Relaxed structures from a DFT study of these cases:
- tris(tert-butoxy)(hydroxy)silane adsorbed on bare Cu(111)
- the reaction Si(OH)(OtBu)3 → C12H27O4Si* + H* (by O-H scission; Si(OH)(OtBu)3 = tris(tert-butoxy)(hydroxy)silane) on bare Cu(111)
- the reaction Si(OH)(OtBu)3 → C12H27O4Si* + H* (by C-H scission; Si(OH)(OtBu)3 = tris(tert-butoxy)(hydroxy)silane) on bare Cu(111)
- the reaction Si(OH)(OtBu)3 → Si(OtBu)3* + OH* (Si(OH)(OtBu)3 = tris(tert-butoxy)(hydroxy)silane) on bare Cu(111)

They can include metastable forms and reference structures, such as a clean host or a free molecule. Learned potentials proposed many of the starting structures, and made any amorphous part.

A slab (C12Cu108H28O4Si), relaxed in r2SCAN+rVV10 with the first 54 atoms held:
153
Lattice="13.0813 0 0 -6.5407 11.3288 0 0 0 30" pbc="T T F"
Cu 2.907 0 6
Cu 7.267 0 6
Cu 11.628 0 6
Cu 0.727 1.259 6
Cu 5.087 1.259 6
Cu 9.448 1.259 6
Cu -1.454 2.518 6
Cu 2.907 2.518 6
Cu 7.267 2.518 6
Cu 0.727 3.776 6
Cu 5.087 3.776 6
Cu 9.448 3.776 6
Cu -1.454 5.035 6
Cu 2.907 5.035 6
Cu 7.267 5.035 6
Cu -3.634 6.294 6
Cu 0.727 6.294 6
Cu 5.087 6.294 6
Cu -1.454 7.552 6
Cu 2.907 7.552 6
Cu 7.267 7.552 6
Cu -3.634 8.811 6
Cu 0.727 8.811 6
Cu 5.087 8.811 6
Cu -5.814 10.07 6
Cu -1.454 10.07 6
Cu 2.907 10.07 6
Cu 1.454 0 8.056
Cu 5.814 0 8.056
Cu 10.174 0 8.056
Cu -0.727 1.259 8.056
Cu 3.634 1.259 8.056
Cu 7.994 1.259 8.056
Cu 1.454 2.518 8.056
Cu 5.814 2.518 8.056
Cu 10.174 2.518 8.056
Cu -0.727 3.776 8.056
Cu 3.634 3.776 8.056
Cu 7.994 3.776 8.056
Cu -2.907 5.035 8.056
Cu 1.454 5.035 8.056
Cu 5.814 5.035 8.056
Cu -0.727 6.294 8.056
Cu 3.634 6.294 8.056
Cu 7.994 6.294 8.056
Cu -2.907 7.552 8.056
Cu 1.454 7.552 8.056
Cu 5.814 7.552 8.056
Cu -5.087 8.811 8.056
Cu -0.727 8.811 8.056
Cu 3.634 8.811 8.056
Cu -2.907 10.07 8.056
Cu 1.454 10.07 8.056
Cu 5.814 10.07 8.056
Cu 4.361 0.001 10.099
Cu 2.183 1.26 10.098
Cu 6.54 1.256 10.1
Cu 10.898 1.258 10.102
Cu -0.003 2.516 10.105
Cu 4.364 2.518 10.099
Cu 8.718 2.512 10.093
Cu -2.176 3.781 10.124
Cu 2.184 3.776 10.095
Cu 6.541 3.775 10.1
Cu -0.011 5.033 10.118
Cu 4.364 5.034 10.1
Cu 8.718 5.034 10.094
Cu -2.177 6.284 10.11
Cu 2.184 6.29 10.095
Cu 6.541 6.294 10.1
Cu 4.36 7.549 10.098
Cu -4.364 7.56 10.089
Cu 0.001 7.552 10.091
Cu -2.186 8.818 10.087
Cu 2.179 8.807 10.098
Cu 6.539 8.81 10.098
Cu -4.362 10.072 10.098
Cu -0.003 10.069 10.1
Cu 4.357 10.066 10.097
Cu 2.177 11.323 10.098
Cu 6.539 11.327 10.098
Cu 0.735 1.248 12.127
Cu 5.087 1.257 12.139
Cu 9.437 1.253 12.131
Cu 2.917 2.514 12.136
Cu 7.258 2.511 12.141
Cu 11.629 2.494 12.148
Cu 0.75 3.765 12.125
Cu 5.087 3.775 12.141
Cu 9.417 3.764 12.117
Cu 2.912 5.035 12.138
Cu 7.259 5.034 12.141
Cu 0.744 6.308 12.117
Cu 5.087 6.292 12.141
Cu 9.419 6.308 12.104
Cu -1.455 7.584 12.098
Cu 2.912 7.554 12.14
Cu 7.261 7.554 12.142
Cu -3.635 8.811 12.141
Cu 0.728 8.814 12.138
Cu 5.085 8.805 12.136
Cu -1.455 10.075 12.142
Cu 2.903 10.065 12.137
Cu 7.269 10.063 12.133
Cu -3.631 11.324 12.135
Cu 0.724 11.325 12.141
Cu 5.084 11.314 12.126
Cu -1.449 5.026 12.189
O -1.631 5.202 14.279
H -1.919 6.114 14.412
H 11.471 0.391 14.477
H 0.723 1.287 14.507
H 0.375 7.126 14.815
H 2.483 5.777 14.933
H 9.135 3.914 15.019
O -1.277 2.855 15.244
H 9.239 6.41 15.214
C 11.401 0.539 15.561
C 0.654 1.453 15.589
Si -1.164 4.411 15.667
H 10.355 0.737 15.803
H 1.276 2.313 15.841
C 0.35 7.168 15.909
C -0.794 1.697 15.983
C 2.458 5.828 16.025
H 5.173 10.943 16.049
H 1.045 0.564 16.088
C 8.844 3.876 16.073
H 7.756 3.958 16.114
O 0.365 4.729 16.062
H -0.688 7.256 16.246
H 0.876 8.074 16.215
C 9.07 6.362 16.294
H 3.04 6.696 16.341
H 2.924 4.925 16.422
H 8.002 6.531 16.449
H 9.134 2.904 16.474
C 1.021 5.94 16.511
H -3.46 7.167 16.782
O -2.152 4.914 16.85
C 9.478 5.009 16.869
C -0.914 1.939 17.485
H 11.133 2.145 17.762
H -0.292 2.781 17.799
H -0.581 1.051 18.025
C 0.946 5.966 18.031
C 9.094 4.918 18.338
H 1.422 5.075 18.444
H -0.096 5.989 18.357
H 1.458 6.846 18.424
H 8.012 4.992 18.456
H 9.427 3.966 18.755
H 9.565 5.724 18.902

A slab (C12Cu108H28O4Si), relaxed in r2SCAN+rVV10 with the first 54 atoms held:
153
Lattice="13.0813 0 0 -6.5407 11.3288 0 0 0 30" pbc="T T F"
Cu 2.907 0 6
Cu 7.267 0 6
Cu 11.628 0 6
Cu 0.727 1.259 6
Cu 5.087 1.259 6
Cu 9.448 1.259 6
Cu -1.454 2.518 6
Cu 2.907 2.518 6
Cu 7.267 2.518 6
Cu 0.727 3.776 6
Cu 5.087 3.776 6
Cu 9.448 3.776 6
Cu -1.454 5.035 6
Cu 2.907 5.035 6
Cu 7.267 5.035 6
Cu -3.634 6.294 6
Cu 0.727 6.294 6
Cu 5.087 6.294 6
Cu -1.454 7.552 6
Cu 2.907 7.552 6
Cu 7.267 7.552 6
Cu -3.634 8.811 6
Cu 0.727 8.811 6
Cu 5.087 8.811 6
Cu -5.814 10.07 6
Cu -1.454 10.07 6
Cu 2.907 10.07 6
Cu 1.454 0 8.056
Cu 5.814 0 8.056
Cu 10.174 0 8.056
Cu -0.727 1.259 8.056
Cu 3.634 1.259 8.056
Cu 7.994 1.259 8.056
Cu 1.454 2.518 8.056
Cu 5.814 2.518 8.056
Cu 10.174 2.518 8.056
Cu -0.727 3.776 8.056
Cu 3.634 3.776 8.056
Cu 7.994 3.776 8.056
Cu -2.907 5.035 8.056
Cu 1.454 5.035 8.056
Cu 5.814 5.035 8.056
Cu -0.727 6.294 8.056
Cu 3.634 6.294 8.056
Cu 7.994 6.294 8.056
Cu -2.907 7.552 8.056
Cu 1.454 7.552 8.056
Cu 5.814 7.552 8.056
Cu -5.087 8.811 8.056
Cu -0.727 8.811 8.056
Cu 3.634 8.811 8.056
Cu -2.907 10.07 8.056
Cu 1.454 10.07 8.056
Cu 5.814 10.07 8.056
Cu 4.359 0.001 10.099
Cu 13.078 0.003 10.098
Cu 2.179 1.262 10.098
Cu 6.54 1.256 10.101
Cu 10.894 1.254 10.09
Cu 0 2.516 10.087
Cu 4.361 2.517 10.101
Cu 8.719 2.513 10.095
Cu -2.178 3.784 10.115
Cu 2.189 3.778 10.087
Cu 6.539 3.773 10.099
Cu -0.011 5.036 10.113
Cu 4.363 5.034 10.099
Cu 8.719 5.037 10.102
Cu -2.176 6.286 10.126
Cu 2.184 6.292 10.095
Cu 6.538 6.293 10.098
Cu -4.361 7.555 10.099
Cu 0.001 7.553 10.098
Cu 4.36 7.552 10.1
Cu -2.182 8.814 10.095
Cu 2.181 8.809 10.101
Cu 6.538 8.814 10.097
Cu -4.364 10.075 10.097
Cu 0 10.069 10.099
Cu 4.358 10.07 10.099
Cu 2.176 11.324 10.1
Cu 2.906 0.006 12.134
Cu 7.267 -0.001 12.143
Cu 0.728 1.256 12.142
Cu 5.087 1.259 12.141
Cu 9.444 1.253 12.134
Cu 2.913 2.516 12.143
Cu 7.26 2.512 12.141
Cu 11.633 2.486 12.104
Cu 0.754 3.754 12.096
Cu 5.085 3.775 12.141
Cu 9.422 3.764 12.122
Cu 2.908 5.033 12.139
Cu 7.257 5.032 12.134
Cu 0.745 6.304 12.119
Cu 5.081 6.293 12.138
Cu 9.427 6.303 12.137
Cu -1.45 7.578 12.125
Cu 2.91 7.553 12.143
Cu 7.254 7.557 12.127
Cu -3.637 8.822 12.124
Cu 0.73 8.816 12.142
Cu 5.082 8.812 12.138
Cu -1.451 10.08 12.138
Cu 2.905 10.069 12.142
Cu 7.261 10.074 12.132
Cu 5.083 11.321 12.141
Cu -1.463 5.038 12.193
O -1.301 4.845 14.288
H -0.638 4.151 14.397
H 7.687 6.871 14.546
H -3.908 8.874 14.472
H 11.124 2.114 14.833
H 8.627 2.111 14.956
H 0 7.105 15.004
H 1.19 4.901 15.257
O -2.863 6.617 15.259
C 7.842 6.788 15.628
C -3.742 8.799 15.554
Si -2.121 5.247 15.68
H -2.743 9.183 15.769
C 11.175 2.105 15.927
H 7.772 5.733 15.899
C 8.677 2.095 16.049
C -3.877 7.353 15.999
H -4.483 9.429 16.049
O 9.846 4.15 16.069
C 0.221 7.309 16.056
H 7.046 7.343 16.128
H 1.192 7.807 16.095
H 11.224 1.061 16.242
H -0.986 2.596 16.256
C 1.321 5.072 16.329
H 8.653 1.054 16.378
H 7.798 2.61 16.44
H -0.536 7.995 16.439
C 9.947 2.78 16.527
H 2.319 5.496 16.46
H 1.281 4.116 16.854
O -1.021 5.35 16.867
C 0.267 6.026 16.879
C -3.63 7.232 17.499
H 9.376 6.193 17.828
H -2.641 7.61 17.762
C 10.028 2.809 18.047
H -4.378 7.814 18.041
C 0.538 6.335 18.344
H 10.069 1.795 18.447
H 10.919 3.352 18.368
H 9.148 3.308 18.457
H 1.502 6.833 18.458
H -0.241 6.987 18.742
H 0.549 5.414 18.927

A slab (C12Cu108H28O4Si), relaxed in r2SCAN+rVV10 with the first 54 atoms held:
153
Lattice="13.0813 0 0 -6.5407 11.3288 0 0 0 30" pbc="T T F"
Cu 2.907 0 6
Cu 7.267 0 6
Cu 11.628 0 6
Cu 0.727 1.259 6
Cu 5.087 1.259 6
Cu 9.448 1.259 6
Cu -1.454 2.518 6
Cu 2.907 2.518 6
Cu 7.267 2.518 6
Cu 0.727 3.776 6
Cu 5.087 3.776 6
Cu 9.448 3.776 6
Cu -1.454 5.035 6
Cu 2.907 5.035 6
Cu 7.267 5.035 6
Cu -3.634 6.294 6
Cu 0.727 6.294 6
Cu 5.087 6.294 6
Cu -1.454 7.552 6
Cu 2.907 7.552 6
Cu 7.267 7.552 6
Cu -3.634 8.811 6
Cu 0.727 8.811 6
Cu 5.087 8.811 6
Cu -5.814 10.07 6
Cu -1.454 10.07 6
Cu 2.907 10.07 6
Cu 1.454 0 8.056
Cu 5.814 0 8.056
Cu 10.174 0 8.056
Cu -0.727 1.259 8.056
Cu 3.634 1.259 8.056
Cu 7.994 1.259 8.056
Cu 1.454 2.518 8.056
Cu 5.814 2.518 8.056
Cu 10.174 2.518 8.056
Cu -0.727 3.776 8.056
Cu 3.634 3.776 8.056
Cu 7.994 3.776 8.056
Cu -2.907 5.035 8.056
Cu 1.454 5.035 8.056
Cu 5.814 5.035 8.056
Cu -0.727 6.294 8.056
Cu 3.634 6.294 8.056
Cu 7.994 6.294 8.056
Cu -2.907 7.552 8.056
Cu 1.454 7.552 8.056
Cu 5.814 7.552 8.056
Cu -5.087 8.811 8.056
Cu -0.727 8.811 8.056
Cu 3.634 8.811 8.056
Cu -2.907 10.07 8.056
Cu 1.454 10.07 8.056
Cu 5.814 10.07 8.056
Cu 4.359 0.002 10.099
Cu 8.723 -0.001 10.099
Cu 13.079 0 10.097
Cu 2.178 1.259 10.099
Cu 6.541 1.259 10.099
Cu 10.9 1.259 10.1
Cu -0.002 2.519 10.098
Cu 4.36 2.517 10.1
Cu 8.72 2.516 10.1
Cu 2.177 3.778 10.098
Cu 6.539 3.775 10.1
Cu 10.898 3.773 10.098
Cu -0.002 5.034 10.097
Cu 4.358 5.034 10.099
Cu 8.718 5.031 10.098
Cu -2.181 6.292 10.101
Cu 2.182 6.293 10.098
Cu 6.539 6.29 10.1
Cu -0.001 7.552 10.104
Cu 4.361 7.55 10.097
Cu 8.72 7.551 10.1
Cu -2.18 8.808 10.1
Cu 2.182 8.81 10.101
Cu 6.54 8.808 10.1
Cu -4.362 10.069 10.099
Cu 0.001 10.069 10.1
Cu 4.361 10.07 10.097
Cu 7.271 0.002 12.131
Cu 11.625 -0.001 12.138
Cu 0.719 1.259 12.13
Cu 5.089 1.26 12.134
Cu 9.447 1.258 12.139
Cu 2.905 2.522 12.127
Cu 7.268 2.518 12.138
Cu 11.625 2.515 12.14
Cu 0.725 3.774 12.138
Cu 5.086 3.777 12.137
Cu 9.446 3.774 12.139
Cu -1.455 5.026 12.132
Cu 2.907 5.033 12.142
Cu 7.265 5.031 12.14
Cu 0.73 6.284 12.128
Cu 5.085 6.29 12.138
Cu 9.443 6.285 12.131
Cu -1.457 7.548 12.139
Cu 2.91 7.547 12.136
Cu 7.265 7.546 12.131
Cu -3.634 8.81 12.132
Cu 0.73 8.811 12.135
Cu 5.081 8.809 12.131
Cu -1.455 10.071 12.128
Cu 2.91 10.071 12.135
Cu 7.262 10.073 12.127
Cu -3.636 11.326 12.13
H -1.677 7.749 14.477
H 0.486 9.1 14.508
H 7.697 7.942 14.611
H 2.731 1.829 14.67
H 2.733 0.06 14.824
H 7.203 9.632 14.839
H 5.26 0.134 14.922
H 5.292 1.909 14.884
H -0.748 6.354 15.078
H 1.382 7.714 15.165
C 7.206 8.639 15.301
C 2.713 1 15.386
C -1.324 7.232 15.381
H 6.172 8.317 15.438
C 0.781 8.585 15.433
C 5.213 1.035 15.54
H 1.773 1.052 15.939
H -2.207 6.903 15.93
H 1.392 9.277 16.016
H 6.073 1.027 16.212
C -0.464 8.178 16.208
C 3.909 1.097 16.325
O -3.766 9.049 16.278
H 3.856 3.251 16.474
H 8.449 6.568 16.542
O -1.172 9.406 16.454
C 7.964 8.669 16.62
C 3.838 2.383 17.136
H -5.741 10.676 17.128
C 8.007 7.279 17.243
Si -2.593 9.741 17.158
O 3.848 0.027 17.287
H 0.525 6.639 17.354
H 6.999 6.939 17.486
C -0.077 7.531 17.534
C 7.333 9.679 17.57
H 2.919 2.407 17.724
H 4.688 2.444 17.818
H 6.297 9.401 17.771
H -0.965 7.246 18.099
H 0.508 8.23 18.134
H 8.601 7.294 18.158
H -5.209 9.709 18.517
O -2.714 9.165 18.687
H -2.275 9.687 19.361

A slab (C12Cu108H28O4Si), relaxed in r2SCAN+rVV10 with the first 54 atoms held:
153
Lattice="13.0813 0 0 -6.5407 11.3288 0 0 0 30" pbc="T T F"
Cu 2.907 0 6
Cu 7.267 0 6
Cu 11.628 0 6
Cu 0.727 1.259 6
Cu 5.087 1.259 6
Cu 9.448 1.259 6
Cu -1.454 2.518 6
Cu 2.907 2.518 6
Cu 7.267 2.518 6
Cu 0.727 3.776 6
Cu 5.087 3.776 6
Cu 9.448 3.776 6
Cu -1.454 5.035 6
Cu 2.907 5.035 6
Cu 7.267 5.035 6
Cu -3.634 6.294 6
Cu 0.727 6.294 6
Cu 5.087 6.294 6
Cu -1.454 7.552 6
Cu 2.907 7.552 6
Cu 7.267 7.552 6
Cu -3.634 8.811 6
Cu 0.727 8.811 6
Cu 5.087 8.811 6
Cu -5.814 10.07 6
Cu -1.454 10.07 6
Cu 2.907 10.07 6
Cu 1.454 0 8.056
Cu 5.814 0 8.056
Cu 10.174 0 8.056
Cu -0.727 1.259 8.056
Cu 3.634 1.259 8.056
Cu 7.994 1.259 8.056
Cu 1.454 2.518 8.056
Cu 5.814 2.518 8.056
Cu 10.174 2.518 8.056
Cu -0.727 3.776 8.056
Cu 3.634 3.776 8.056
Cu 7.994 3.776 8.056
Cu -2.907 5.035 8.056
Cu 1.454 5.035 8.056
Cu 5.814 5.035 8.056
Cu -0.727 6.294 8.056
Cu 3.634 6.294 8.056
Cu 7.994 6.294 8.056
Cu -2.907 7.552 8.056
Cu 1.454 7.552 8.056
Cu 5.814 7.552 8.056
Cu -5.087 8.811 8.056
Cu -0.727 8.811 8.056
Cu 3.634 8.811 8.056
Cu -2.907 10.07 8.056
Cu 1.454 10.07 8.056
Cu 5.814 10.07 8.056
Cu 4.358 0.001 10.097
Cu 13.079 0.001 10.099
Cu 2.178 1.261 10.099
Cu 6.539 1.256 10.098
Cu 10.895 1.251 10.087
Cu 0.002 2.515 10.088
Cu 4.36 2.517 10.099
Cu 8.719 2.51 10.093
Cu -2.176 3.784 10.112
Cu 2.186 3.778 10.092
Cu 6.54 3.773 10.1
Cu -0.01 5.034 10.117
Cu 4.364 5.034 10.099
Cu 8.718 5.033 10.096
Cu -2.176 6.286 10.127
Cu 2.184 6.291 10.095
Cu 6.539 6.292 10.099
Cu -0.003 7.552 10.105
Cu 4.361 7.551 10.1
Cu 8.717 7.555 10.094
Cu -2.183 8.809 10.101
Cu 2.183 8.808 10.098
Cu 6.539 8.812 10.098
Cu -4.364 10.073 10.098
Cu 0 10.069 10.097
Cu 4.36 10.068 10.1
Cu 2.178 11.323 10.098
Cu 2.904 0.004 12.133
Cu 7.27 0.002 12.136
Cu 0.726 1.254 12.144
Cu 5.086 1.259 12.139
Cu 9.446 1.252 12.135
Cu 2.911 2.514 12.143
Cu 7.26 2.511 12.139
Cu 11.631 2.482 12.097
Cu 0.747 3.754 12.111
Cu 5.085 3.773 12.14
Cu 9.426 3.762 12.114
Cu 2.911 5.03 12.136
Cu 7.258 5.032 12.138
Cu 0.75 6.303 12.121
Cu 5.084 6.291 12.141
Cu 9.418 6.301 12.121
Cu -1.452 7.572 12.149
Cu 2.913 7.552 12.142
Cu 7.255 7.554 12.137
Cu -3.643 8.815 12.127
Cu 0.735 8.816 12.132
Cu 5.085 8.809 12.139
Cu -1.453 10.082 12.125
Cu 2.907 10.068 12.14
Cu 7.261 10.071 12.135
Cu 5.084 11.32 12.142
Cu -1.46 5.041 12.193
O -1.367 4.861 14.292
H -1.166 3.928 14.435
H -3.345 9.003 14.481
H -0.933 9.653 14.498
H 9.467 3.141 14.783
H 7.501 4.693 14.836
H 1.039 5.833 15.112
O -1.53 7.233 15.25
H 0.636 3.373 15.357
C -3.317 8.824 15.563
C -0.901 9.495 15.582
Si -1.815 5.696 15.661
H -4.03 8.033 15.798
H 0.114 9.189 15.845
C 9.459 3.11 15.877
C 7.501 4.666 15.93
O 9.698 5.537 15.992
C -1.909 8.433 15.983
H -3.624 9.747 16.06
H -1.126 10.446 16.07
H 8.83 2.269 16.176
H 10.471 2.916 16.243
C 1.284 5.868 16.178
H 6.822 3.875 16.253
H 7.129 5.625 16.295
H 2.353 5.666 16.275
C 0.76 3.431 16.443
C 8.908 4.411 16.447
H 1.089 6.878 16.542
H 1.79 3.139 16.654
H 0.092 2.711 16.919
O -0.938 5.095 16.884
C 0.49 4.836 16.969
C -1.846 8.177 17.486
H -2.557 7.404 17.785
H -0.844 7.865 17.784
C 8.95 4.404 17.969
H -2.096 9.094 18.023
H 9.975 4.274 18.319
H 8.336 3.592 18.364
H 8.565 5.349 18.357
C 0.82 4.922 18.452
H 1.88 4.729 18.621
H 0.58 5.915 18.834
H 0.235 4.188 19.01

A slab (C12Cu108H28O4Si), relaxed in r2SCAN+rVV10 with the first 54 atoms held:
153
Lattice="13.0813 0 0 -6.5407 11.3288 0 0 0 30" pbc="T T F"
Cu 2.907 0 6
Cu 7.267 0 6
Cu 11.628 0 6
Cu 0.727 1.259 6
Cu 5.087 1.259 6
Cu 9.448 1.259 6
Cu -1.454 2.518 6
Cu 2.907 2.518 6
Cu 7.267 2.518 6
Cu 0.727 3.776 6
Cu 5.087 3.776 6
Cu 9.448 3.776 6
Cu -1.454 5.035 6
Cu 2.907 5.035 6
Cu 7.267 5.035 6
Cu -3.634 6.294 6
Cu 0.727 6.294 6
Cu 5.087 6.294 6
Cu -1.454 7.552 6
Cu 2.907 7.552 6
Cu 7.267 7.552 6
Cu -3.634 8.811 6
Cu 0.727 8.811 6
Cu 5.087 8.811 6
Cu -5.814 10.07 6
Cu -1.454 10.07 6
Cu 2.907 10.07 6
Cu 1.454 0 8.056
Cu 5.814 0 8.056
Cu 10.174 0 8.056
Cu -0.727 1.259 8.056
Cu 3.634 1.259 8.056
Cu 7.994 1.259 8.056
Cu 1.454 2.518 8.056
Cu 5.814 2.518 8.056
Cu 10.174 2.518 8.056
Cu -0.727 3.776 8.056
Cu 3.634 3.776 8.056
Cu 7.994 3.776 8.056
Cu -2.907 5.035 8.056
Cu 1.454 5.035 8.056
Cu 5.814 5.035 8.056
Cu -0.727 6.294 8.056
Cu 3.634 6.294 8.056
Cu 7.994 6.294 8.056
Cu -2.907 7.552 8.056
Cu 1.454 7.552 8.056
Cu 5.814 7.552 8.056
Cu -5.087 8.811 8.056
Cu -0.727 8.811 8.056
Cu 3.634 8.811 8.056
Cu -2.907 10.07 8.056
Cu 1.454 10.07 8.056
Cu 5.814 10.07 8.056
Cu 4.356 0.002 10.097
Cu 13.079 0 10.101
Cu 10.894 1.249 10.086
Cu 2.179 1.26 10.099
Cu 6.537 1.257 10.097
Cu 0.002 2.515 10.091
Cu 4.359 2.518 10.1
Cu 8.717 2.508 10.091
Cu -2.177 3.783 10.111
Cu 2.184 3.777 10.095
Cu 6.54 3.773 10.1
Cu -0.011 5.033 10.119
Cu 4.364 5.033 10.1
Cu 8.718 5.034 10.095
Cu -2.177 6.284 10.123
Cu 2.184 6.291 10.096
Cu 6.54 6.294 10.1
Cu 4.363 7.55 10.098
Cu -0.002 7.551 10.103
Cu 8.718 7.555 10.094
Cu -2.183 8.81 10.099
Cu 2.182 8.808 10.099
Cu 6.54 8.812 10.1
Cu -4.363 10.073 10.099
Cu -0.002 10.069 10.098
Cu 4.361 10.068 10.099
Cu 2.178 11.323 10.098
Cu 2.902 0.001 12.137
Cu 7.267 0.004 12.134
Cu 0.727 1.252 12.142
Cu 5.085 1.259 12.139
Cu 9.447 1.253 12.14
Cu 2.911 2.512 12.143
Cu 7.259 2.511 12.14
Cu 11.628 2.478 12.095
Cu 0.744 3.756 12.119
Cu 5.085 3.774 12.141
Cu 9.421 3.758 12.107
Cu 2.91 5.031 12.14
Cu 7.258 5.031 12.137
Cu 0.748 6.303 12.123
Cu 5.085 6.29 12.14
Cu 9.419 6.303 12.121
Cu -1.453 7.571 12.139
Cu 2.915 7.552 12.137
Cu 7.258 7.555 12.14
Cu -3.643 8.813 12.133
Cu 0.734 8.819 12.127
Cu 5.085 8.81 12.138
Cu -1.458 10.081 12.126
Cu 2.91 10.07 12.136
Cu 7.265 10.069 12.14
Cu 5.086 11.319 12.144
Cu -1.455 5.041 12.191
O -1.528 4.805 14.287
H -1.765 3.874 14.394
H 0.459 9.175 14.478
H -2.034 9.35 14.55
H 8.894 3.877 14.829
H 1.053 4.863 14.968
H 7.549 5.978 14.955
H -0.196 2.704 15.301
O -0.886 7.08 15.256
C 0.483 8.993 15.559
C -2.017 9.174 15.631
Si -1.635 5.713 15.678
H 1.344 8.358 15.776
C 8.925 3.829 15.923
H -2.944 8.667 15.906
C 1.355 4.822 16.018
C 7.56 5.92 16.048
C -0.809 8.327 16.001
H 2.298 4.274 16.066
O -3.161 6.055 16.066
H 0.613 9.956 16.057
H -1.974 10.143 16.132
H 8.081 3.216 16.246
H 9.843 3.325 16.242
C 0.052 2.707 16.366
H 6.674 5.372 16.372
H 1.53 5.842 16.366
H 7.512 6.935 16.444
H 0.949 2.095 16.481
C 8.826 5.225 16.525
H -0.761 2.24 16.925
C 0.308 4.12 16.876
O -0.952 4.847 16.866
C -0.78 8.048 17.5
H 0.068 7.412 17.76
H -1.699 7.557 17.827
C 8.894 5.171 18.045
H -0.686 8.989 18.045
C 0.74 4.091 18.335
H 1.673 3.538 18.448
H 8.063 4.587 18.444
H 9.833 4.716 18.365
H 8.838 6.181 18.456
H 0.889 5.107 18.705
H -0.028 3.612 18.944

A slab (C12Cu108H28O4Si), relaxed in r2SCAN+rVV10 with the first 54 atoms held:
153
Lattice="13.0813 0 0 -6.5407 11.3288 0 0 0 30" pbc="T T F"
Cu 2.907 0 6
Cu 7.267 0 6
Cu 11.628 0 6
Cu 0.727 1.259 6
Cu 5.087 1.259 6
Cu 9.448 1.259 6
Cu -1.454 2.518 6
Cu 2.907 2.518 6
Cu 7.267 2.518 6
Cu 0.727 3.776 6
Cu 5.087 3.776 6
Cu 9.448 3.776 6
Cu -1.454 5.035 6
Cu 2.907 5.035 6
Cu 7.267 5.035 6
Cu -3.634 6.294 6
Cu 0.727 6.294 6
Cu 5.087 6.294 6
Cu -1.454 7.552 6
Cu 2.907 7.552 6
Cu 7.267 7.552 6
Cu -3.634 8.811 6
Cu 0.727 8.811 6
Cu 5.087 8.811 6
Cu -5.814 10.07 6
Cu -1.454 10.07 6
Cu 2.907 10.07 6
Cu 1.454 0 8.056
Cu 5.814 0 8.056
Cu 10.174 0 8.056
Cu -0.727 1.259 8.056
Cu 3.634 1.259 8.056
Cu 7.994 1.259 8.056
Cu 1.454 2.518 8.056
Cu 5.814 2.518 8.056
Cu 10.174 2.518 8.056
Cu -0.727 3.776 8.056
Cu 3.634 3.776 8.056
Cu 7.994 3.776 8.056
Cu -2.907 5.035 8.056
Cu 1.454 5.035 8.056
Cu 5.814 5.035 8.056
Cu -0.727 6.294 8.056
Cu 3.634 6.294 8.056
Cu 7.994 6.294 8.056
Cu -2.907 7.552 8.056
Cu 1.454 7.552 8.056
Cu 5.814 7.552 8.056
Cu -5.087 8.811 8.056
Cu -0.727 8.811 8.056
Cu 3.634 8.811 8.056
Cu -2.907 10.07 8.056
Cu 1.454 10.07 8.056
Cu 5.814 10.07 8.056
Cu 4.355 -0.001 10.096
Cu 13.077 0.002 10.093
Cu 2.18 1.261 10.093
Cu 6.538 1.253 10.092
Cu 10.896 1.255 10.09
Cu 0.007 2.528 10.103
Cu 4.364 2.514 10.089
Cu 8.728 2.522 10.113
Cu -2.174 3.787 10.12
Cu 2.175 3.779 10.1
Cu 6.553 3.784 10.12
Cu -0.014 5.034 10.095
Cu 4.363 5.034 10.092
Cu 8.718 5.034 10.122
Cu -2.175 6.281 10.122
Cu 2.175 6.289 10.102
Cu 6.551 6.287 10.119
Cu -4.353 7.546 10.11
Cu 0.007 7.541 10.104
Cu 4.364 7.554 10.092
Cu -2.183 8.813 10.09
Cu 2.179 8.808 10.093
Cu 6.536 8.818 10.089
Cu -4.368 10.079 10.09
Cu -0.004 10.067 10.095
Cu 4.354 10.07 10.096
Cu 2.172 11.32 10.093
Cu 2.906 0.006 12.137
Cu 9.442 1.219 12.129
Cu 0.738 1.252 12.129
Cu 5.08 1.252 12.13
Cu 2.905 2.512 12.126
Cu 7.251 2.486 12.126
Cu 11.642 2.454 12.102
Cu 9.425 3.695 12.14
Cu 5.073 3.759 12.118
Cu 2.931 5.033 12.123
Cu 5.071 6.305 12.122
Cu -3.661 6.375 12.14
Cu -1.439 7.614 12.104
Cu 2.902 7.554 12.128
Cu 7.245 7.588 12.117
Cu 0.737 8.816 12.132
Cu 5.077 8.816 12.133
Cu -3.639 8.852 12.121
Cu -5.82 10.083 12.135
Cu -1.453 10.089 12.136
Cu 2.905 10.061 12.135
Cu 0.721 11.316 12.138
Cu 5.088 11.308 12.132
Cu 0.743 3.771 12.173
Cu -1.398 5.029 12.228
Cu 7.229 5.038 12.212
Cu 0.743 6.294 12.174
H 0.083 5.033 13.139
O 9.986 5.047 13.545
H 5.179 5.941 14.325
H 5.602 3.513 14.435
H -1.527 7.016 14.397
H -1.329 2.752 14.453
H -3.964 7.766 14.53
H 10.111 0.901 14.716
O 7.681 5.171 14.719
Si 9.273 4.832 14.992
C 5.567 6.079 15.344
H 6.02 7.07 15.404
C -1.345 2.924 15.538
O 9.328 3.29 15.492
C 5.994 3.609 15.456
C -1.401 7.28 15.453
H -1.037 8.308 15.5
H 6.757 2.842 15.6
C -3.79 8.027 15.581
H -3.477 9.074 15.609
H -1.129 3.98 15.721
C 6.579 4.995 15.668
C 10.08 1.069 15.798
H -0.642 6.616 15.874
H -0.546 2.324 15.978
H 4.715 6.032 16.026
C 10.386 2.524 16.114
H 5.168 3.432 16.148
O -3.131 5.75 16.146
H 8.343 7.932 16.114
H 9.083 0.803 16.156
C -2.722 7.134 16.195
H 10.813 0.409 16.267
C 7.061 5.151 17.107
H 7.493 6.137 17.274
H 7.807 4.397 17.36
C 10.336 2.781 17.615
C -2.541 7.452 17.673
H 10.497 3.84 17.823
H 6.209 5.029 17.777
H -2.217 8.486 17.804
H 9.364 2.486 18.014
H 11.108 2.199 18.124
H -1.79 6.792 18.11
H -3.481 7.31 18.209
